When AgAu3Sc2 (#99) is calculated with GGA-PBEsol (remark: without LO-TO splitting), the highest zone-center phonon is 239 cm⁻¹.

When tin (#96) is calculated with SCAN0 (remark: doubtful), the calculated band gap is 1.00 eV. As measured, Sn (α) has a band gap of 0.0 eV (300 K, direct).